Simulation summary

formula & symmetry & case & functional & remark & result \\
\hline
fluorite-type AuGa$_{2}$ & - & (111) surface, 14.0 Å thick & DFT-LDA & doubtful: it includes the strain energy of another functional's geometry & surface formation energy 0.87 J m⁻² \\
In2Al3As4Sb & I-4m2 & neutral Al-on-As antisite (site 1 of 2), 30-atom cell, from the pure elements & DFT (PBEsol) & - & formation energy E$_{f}$ 2.82 eV \\
TaSn & - & (001) film, about 11 Å thick, with Ge for the outermost Sn & DFT (PBEsol) & - & D(E) averaged from about 0.2 eV below to about 0.2 eV above E$_{F}$ 0.519 states/eV per atom \\
yttrium orthoaluminate (YAlO$_{3}$) & R$\bar{3}$c & $\mathrm{Ti_{Y}}$, substituted fraction x = 1/8 & r2SCAN meta-GGA & - & lattice constant a 5.234 Å; c 12.71 Å; average distance from the dopant site to its 3 nearest neighbors 2.119 Å; ΔV/V (per-atom volumes) -0.355 % \\
In$_{3}$Ga$_{5}$Sb$_{8}$ & P3m1 & $\mathrm{Cd_{Ga}}$ (site 1 of 5), substituted fraction x = 1/15 & r2SCAN meta-GGA & - & lattice constant a 4.430 Å; c 29.48 Å; average distance from the dopant site to its 4 nearest neighbors 2.796 Å; ΔV/V (per-atom volumes) 0.216 % \\
Ru$_{5}$Pt$_{3}$Al$_{8}$ & Pm$\bar{3}$m & - & LAK & - & ΔH$_{mix}$ relative to RuAl (Pm$\bar{3}$m) and PtAl (Pm$\bar{3}$m) -158.1 meV/atom \\
Ni5Pd3Cu4Sn4 & Pmmm & - & DFT (PBEsol) & - & enthalpy of formation -0.20 eV per atom \\
Ta$_{2}$Ru$_{3}$ & I4/mmm & - & r2SCAN meta-GGA & - & enthalpy of formation -0.29 eV per atom \\
BaPbCl4 & P4/mmm & (101) surface, 12.2 Å film & optB88-vdW & - & electron affinity 3.71 eV \\
TlGaO2 & Ima2 & neutral Ga interstitial, 32-atom cell & r2SCAN meta-GGA & - & maximum change in position of a host atom 0.993 Å \\
Mg$_{4}$La$_{2}$PtAg & Amm2 & - & DFT (PBEsol) & - & D(E) averaged from about 0.2 eV below to about 0.2 eV above E$_{F}$ 0.573 states/eV per atom; shear modulus (VRH average) 26.93 GPa; modulus of elasticity (Hill average) 69.81 GPa; Poisson's ratio from the Hill-averaged bulk and shear moduli 0.296; aggregate compressional wave velocity V$_{P}$ 3.950 km s⁻¹; polycrystalline transverse sound velocity 2.125 km s⁻¹ \\
ZrAgZnSn & Pmmm & $\mathrm{Ge_{Sn}}$, substituted fraction x = 1/8 & r2SCAN meta-GGA & - & D(E) averaged from about 0.4 eV below to about 0.4 eV above E$_{F}$ 0.333 states/eV per atom \\
KFeMo$_{2}$O$_{8}$ & P$\bar{3}$m1 & (10$\bar{1}$0) surface, 14.8 Å thick & r2SCAN meta-GGA & - & surface formation energy 1.82 J m⁻² \\
Ta$_{3}$Fe & Pm$\bar{3}$n & neutral $\mathrm{V_{Fe}}$, in the iron-rich limit, using a cell of 32 atoms & HSE06 hybrid DFT & doubtful: it includes the strain energy of another functional's geometry & formation energy E$_{f}$ 2.30 eV \\
PdNiSn$_{4}$ & P2$_{1}$/c & (010) surface, 7.0 Å thick & r2SCAN+rVV10 & doubtful: the cells may differ in a second way, such as a distortion that only some of them made, so their differences needn't come from the stated change & workfunction 4.33 eV \\
PdTl$_{2}$F$_{6}$ & Fm$\bar{3}$m & $\mathrm{Ge_{Tl}}$, substituted fraction x = 1/8 & DFT (PBEsol) & - & substitutional energy 0.53 eV \\
CdZnO$_{2}$ & P2 & $\mathrm{Y_{Zn}}$ (site 2 of 2), substituted fraction x = 1/6 & HSE06 hybrid DFT & doubtful: it includes the strain energy of another functional's geometry & substitutional energy -4.07 eV \\
Zr4N5 & C2/m & (001) surface, 13.6 Å film & r2SCAN+rVV10 & - & surface formation energy 1.64 J m⁻² \\
Ti$_{2}$Cl$_{3}$I$_{3}$ & Amm2 & $\mathrm{Pb_{Ti}}$, substituted fraction x = 1/8 & DFT-LDA & doubtful: the moment doesn't fit the electron count, so bands are partly filled on this k-mesh & total spin magnetic moment of the cell 1.503 μB; largest on-site spin moment 0.436 μB \\
Ba$_{2}$Pb$_{2}$TaNb$_{3}$O$_{12}$ & I4mm & - & r2SCAN meta-GGA & - & enthalpy of formation -2.70 eV per atom \\
pyrite-type GeN$_{2}$ & - & $\mathrm{Ru_{Ge}}$, substituted fraction x = 1/16 & HSE06 hybrid DFT & - & computed widest gap in the density of states around E$_{F}$ 2.615 eV; computed highest occupied to lowest unoccupied eigenvalue gap 0.793 eV \\
Ru$_{2}$Co$_{5}$Ni$_{3}$ & P3m1 & $\mathrm{Fe_{Co}}$ (next to 9 Co and 3 Ru), with 20% iron & DFT (PBEsol) & - & lattice constant a 2.535 Å; c 19.92 Å; average distance from the dopant site to its 12 nearest neighbors 2.487 Å; ΔV/V (per-atom volumes) -0.259 % \\
Ba$_{4}$GeBr$_{4}$ & C2/m & (001) surface, 10.0 Å thick & HISS+SOC & - & computed smallest direct gap 1.157 eV \\
Ti$_{2}$PtAl$_{3}$ & Imma & neutral $\mathrm{V_{Ti}}$ (next to 10 Al and 2 Ti), 24-atom host supercell, chemical potentials taken from the elemental phases & r2SCAN meta-GGA & - & formation energy E$_{f}$ 2.60 eV \\